Calculated properties

| Compound | Symmetry | System | Theory | Specific surface energy [J m⁻²] |
|---|---|---|---|---|
| WTa | Pm-3m, #221 | (110) slab, 11.5 Å thick layer | MACE-MPA-0 (machine-learned potential) | 2.96 |
| Nb2CN | R-3m | (11-20) surface, 9.5 Å film | DFT (r2SCAN) | 2.78 |